First-principles data

Calculations on Sr6ZrO8 in Fm-3m with vdW-DF3-opt2 yield a Poisson's ratio (Hill) of 0.237, a longitudinal wave velocity of the polycrystalline aggregate of 5.951 km s⁻¹, a transverse sound velocity vt of the polycrystalline aggregate of 3.493 km s⁻¹ and a Debye temperature derived from elastic moduli of 446.2 K.

With N12, we obtain for intermetallic Ta2Pd in I4/mmm an average DOS within approximately ±0.2 eV of the Fermi level of 0.873 states/eV per atom and a mean Fermi velocity ⟨vF⟩ of 3.947 10⁵ m/s.

Calculations on ordered Ga0.5Al0.5P in R-3m (+3% biaxial strain in the (0001) plane) with SOGGA yield an average volume per atom of 21.4 Å^3/atom.

With PBEsol, we obtain for ordered NaSe0.75S0.25 in P3m1 a CBM effective mass of 0.28 m₀.

With PET-OMAD-S (machine-learned potential), we obtain for Zr4V2CN5 in P3m1 a lowest zone-center optical phonon frequency (negative if imaginary) of 69.63 cm⁻¹.

Calculations on brownmillerite Ca2Co2O5 in Ima2 with HSE06 (remark: not the ground state; doubtful: it includes the strain energy of another functional's geometry) yield a formation energy of -2.08 eV/atom.

Calculations on NaCl-type GaSb with PET-OMAD-S (machine-learned potential) yield a ΔE relative to the ZB phase of 154.9 meV atom⁻¹.

With HISS, we obtain for In5AlP6 (indium aluminum phosphide) in P3m1 (on the lattice of In5AlAs6) a calculated band gap of 1.56 eV.